Computed values

With r2SCAN, we obtain for monoclinic SrCu(OH)<sub>4</sub>·H<sub>2</sub>O (P2/c) (remark: without LO-TO splitting) a highest optical phonon frequency at Γ of 3779 cm^-1.

With r2SCAN+U, we obtain for monoclinic Mn(SO<sub>4</sub>)F (C2/c) (remark: has imaginary modes; may be too low, without LO-TO splitting) a maximum phonon frequency of 1204 cm^-1.

Calculations on RbLiCe2S4 (Cmcm) (at 300 K) with r2SCAN+rVV10 yield a median mean free path of heat carriers of 40 nm, a median group velocity v<sub>g</sub> of the heat carriers of 2.2 km/s and a median relaxation time of heat-carrying phonons of 15 ps.

Calculations on cubic YScF<sub>6</sub> (Fm-3m) with r2SCAN yield a gravimetric heat capacity at constant volume (298 K) of 0.690 kJ/(kg K).

With r2SCAN + SOC, we obtain for holes in the valence band of tetragonal yttrium tetraboride (P4/mbm) (remark: The undoped crystal's own electrons and holes change the coefficient by 10 μV/K or more up to 10²¹ per cm³ at 300 K, up to 10²¹ at 600 K and up to 10²¹ at 900 K, and the second set's often at heavier doping and lower temperature too. Those values hang on the overlap, and on giving electrons and holes the same relaxation time. r2SCAN can close a real gap. HSE06 gives these bands no gap) a Seebeck coefficient S at T = 300 K and doping concentration 1e+18 cm⁻³ of 2 μV K⁻¹, a Seebeck coefficient S at T = 300 K and doping concentration 1e+19 cm⁻³ of 2 μV K⁻¹, a Seebeck coefficient S at T = 300 K and doping concentration 1e+20 cm⁻³ of 2 μV K⁻¹ and a Seebeck coefficient S at T = 300 K and doping concentration 1e+21 cm⁻³ of 2 μV K⁻¹.

With r2SCAN, we obtain for cubic WAl<sub>12</sub> (Im-3) (300 K) (remark: metallic, and in good metals electrons carry most of the heat; the lattice part leaves out scattering by electrons, so may be too high) an electronic thermal conductivity LσT at 300 K (Wiedemann–Franz) of 31 W/m-K, a lattice thermal conductivity (k<sub>L</sub>) of 5.2 W/m-K, a phonon thermal conductivity of the isotopically pure crystal of 5.2 W/m-K, a lattice thermal conductivity including grain-boundary scattering (100 nm grains) of 3.8 W/m-K, a phonon thermal diffusivity of 2.3 mm²/s, a volumetric heat capacity at constant volume of 2.25 MJ/(m³ K) and a specific-heat-weighted anharmonic phonon linewidth in percent of frequency of 1.4.

Calculations on tetragonal NaZnP (P4/nmm) with r2SCAN yield a minimum Zn–P interatomic distance of 2.48 Å and a minimum Na–P interatomic distance of 2.97 Å.

Calculations on beta-K2SO4-type thallium(I) selenate with r2SCAN yield an O a-axis RMS displacement at 298 K of 0.251 Å, a square root of the b-axis mean-square displacement of O at 298 K of 0.229 Å and a root mean square atomic displacement (O, ∥ c, 298 K) of 0.257 Å.

Calculations on rhombohedral HgSbAs (R3m) with r2SCAN + SOC (remark: The undoped crystal's own electrons and holes change the coefficient by 10 μV/K or more up to 10²¹ per cm³ at 300 K, up to 10²¹ at 600 K and up to 10²¹ at 900 K, and the second set's often at heavier doping and lower temperature too. Those values, of which some even have their sign reversed, hang on the overlap, and on giving electrons and holes the same relaxation time. r2SCAN can close a real gap. HSE06 gives these bands no gap) yield a Seebeck coefficient S of the undoped material at 300 K of -19 μV K⁻¹, a Seebeck coefficient S of the undoped material at 600 K of -36 μV K⁻¹ and a Seebeck coefficient S of the undoped material at 900 K of -48 μV K⁻¹.

Calculations on monoclinic CdSiAsP (Cc) with r2SCAN yield a vib. free energy (50 K) of 42 meV per atom, a vib. free energy (100 K) of 38 meV per atom, a vib. free energy (200 K) of 22 meV per atom, a vib. free energy (298 K) of -5 meV per atom, a vib. free energy (600 K) of -126 meV per atom and a vib. free energy (1000 K) of -344 meV per atom.

With r2SCAN + SOC, we obtain for holes in the valence band of antiperovskite Na<sub>3</sub>OCl (remark: The holes are so heavy that they may hop rather than move in bands, which the calculation assumes) a peak relaxation-time-normalized power factor at 300 K of 24 ×10¹⁰ W/(m K² s), a peak relaxation-time-normalized power factor at 600 K of 34 ×10¹⁰ W/(m K² s) and a peak relaxation-time-normalized power factor at 900 K of 34 ×10¹⁰ W/(m K² s).

With HSE06, we obtain for the inner-shell 2p3/2 electrons of Cu atoms in chalcopyrite copper gallium disulfide a binding energy E<sub>B</sub> (E<sub>VBM</sub> = 0) of 929.52 eV.